First-principles data

| Crystal | Space group | Case | Theory | Remark | Result |
|---|---|---|---|---|---|
| Cd3Hg2S5 | Imm2 | +1.5% biaxial strain in the (001) plane, other dimensions held | GGA-PBEsol | - | elastic strain energy 3.846 meV per atom; average in-plane stress (tensile positive) 1.797 GPa |
| 4H-germanium | - | +2% uniaxial strain along [0001] | Tersoff (force field) | - | elastic strain energy 4.265 meV per atom; uniaxial normal stress (compression negative) 2.994 GPa |
| Hf₄TiS₅Se₅ | P3m1 | +2% biaxial strain in the (0001) plane | r2SCAN+D3(BJ) | - | elastic strain energy 8.963 meV per atom; average in-plane stress (tensile positive) 3.000 GPa |
| SrCu₂O₃ | Cmmm | +2.4% shear strain between [001] and [010] | SevenNet-l3i5 (machine-learned potential) | - | elastic strain energy 0.436 meV per atom; shear stress 0.427 GPa |
| InAlO3 | R3c | -1.5% biaxial strain in the (0001) plane, other dimensions held | PET-MAD-S 1.6 (machine-learned potential) | - | elastic strain energy 8.227 meV per atom; average in-plane stress (tensile positive) -8.857 GPa |
| Fe₂Co | P3̄m1 | +2.4% biaxial strain in the (0001) plane | MEAM (force field) | - | elastic strain energy 16.64 meV per atom; average in-plane stress (tensile positive) 9.185 GPa |
| α-aluminum | - | +2.25% shear strain between [001] and [110] | EAM (force field) | - | elastic strain energy 0.831 meV per atom; shear stress 0.713 GPa |
| Ga4Al2P3As3 | Pm | +3.6% uniaxial strain along [100], other dimensions held | PET-OMat-S (machine-learned potential) | - | elastic strain energy 11.48 meV per atom; uniaxial normal stress (compression negative) 4.464 GPa |
| Hf₄ZrTi₃O₄ | Cm | +1.6% biaxial strain in the (010) plane | r²SCAN | doubtful | elastic strain energy 8.304 meV per atom |
| TiMnCo₄ | F4̄3m | +1.5% biaxial strain in the (001) plane | GGA-PBEsol | - | elastic strain energy 4.396 meV per atom; average in-plane stress (tensile positive) 3.944 GPa |
| C₁₀H₁₀Br₄N₂Pt | C2/m | +3% shear strain between [001] and [010] | rVV10 | - | elastic strain energy 0.007 meV per atom; shear stress 0.013 GPa |
| gray As | R-3m | +2.4% biaxial strain in the (0001) plane, other dimensions held | PET-OMat-S+D3(BJ) (machine-learned potential) | - | elastic strain energy 12.02 meV per atom; average in-plane stress (tensile positive) 3.666 GPa |
| Ca₄GeTe₂S₃ | C2 | -0.8% uniaxial strain along [100] | SevenNet-l3i5 (machine-learned potential) | - | elastic strain energy 0.346 meV per atom; uniaxial normal stress (compression negative) -0.512 GPa |
| orthorhombic iron tetraboride | - | +2% uniaxial strain along [010] | MACE-MPA-0 (machine-learned potential) | - | elastic strain energy 5.189 meV per atom; uniaxial normal stress (compression negative) 11.60 GPa |
| cerium fluorosulfide | P4/nmm | -0.75% biaxial strain in the (001) plane | PET-OMat-S (machine-learned potential) | - | elastic strain energy 0.907 meV per atom; average in-plane stress (tensile positive) -1.075 GPa |
| TaW₃Cu₂ | Cmmm | +3% uniaxial strain along [010] | PET-MAD-S 1.6 (machine-learned potential) | - | elastic strain energy 10.20 meV per atom; uniaxial normal stress (compression negative) 7.391 GPa |
| In₄GaN₅ | I4/m | +1.6% uniaxial strain along [100] | GGA-PBEsol | - | elastic strain energy 2.031 meV per atom; uniaxial normal stress (compression negative) 3.434 GPa |
| Ba3SrPd4Te4 | C2 | +0.75% biaxial strain in the (010) plane | MACE-MPA-0 (machine-learned potential) | - | elastic strain energy 0.780 meV per atom; average in-plane stress (tensile positive) 0.543 GPa |
| 413 MAX phase Ti₄AlN₃ | - | +1% biaxial strain in the (10-10) plane | LDA+U | - | elastic strain energy 2.953 meV per atom; average in-plane stress (tensile positive) 4.242 GPa |
| PtSSe | P3m1 | +1.5% biaxial strain in the (0001) plane | r2SCAN+rVV10 | - | elastic strain energy 5.268 meV per atom; average in-plane stress (tensile positive) 2.768 GPa |
| Cu₄P₃S₄ | P1̄ | -2.4% biaxial strain in the (001) plane | GGA-PBEsol | - | elastic strain energy 6.875 meV per atom; average in-plane stress (tensile positive) -2.513 GPa |